Compound; Space group; Functional; Result
orthorhombic InVCl3; Imma, #74; r²SCAN+U+rVV10; volume per atom 24 Å³ per atom
CrWF6; R-3; r²SCAN+U; computed min. direct gap 3.39 eV
orthorhombic KNaLa2O4; Pmma, #51; r²SCAN+rVV10; bulk modulus 72 GPa
Mg3Ni2Sb; Fd-3m; r2SCAN; "ρ 5.13 g/cm³; decomposition energy (negative if stable) 52 meV/atom; crystal binding energy relative to isolated atoms 3.08 eV/atom; total DOS at the Fermi energy 0.27 per eV per atom"